DFT results

We ran harmonic transition-state theory on rev-vdW-DF2 on the reaction (CH₃)₃CNH₂* + O* → CH₃C(CH₂)(CH₃)NH₂* + OH* on the Ru(0001) surface (remark: this method missed its lab check on barriers) and found that its log10 of the forward reaction rate per site in s⁻¹ at unit coverages and 200 °C is -1.6, its log10 of the forward reaction rate per site in s⁻¹ at unit coverages and 300 °C is 0.8, its log10 of the forward reaction rate per site in s⁻¹ at unit coverages and 400 °C is 2.5 and its common logarithm of the rate constant of the back reaction in s⁻¹ per site, at 300 °C and unit coverages is 4.6.